DFT results

NpO(SO$_{4}$) in C2/c, monoclinic was studied in r2SCAN meta-GGA, where its hole mass parallel to the c-axis equals 1.6 m_0, its m*$_{h}$,b equals 27 m_0 and its hole effective mass perpendicular to the bc plane equals 30 m_0. 2H-GeSi was studied in r2SCAN meta-GGA, where its hole effective mass m$_{h}$* in the (001) plane equals 0.31 m_0 and its hole mass parallel to the c-axis equals 0.53 m_0.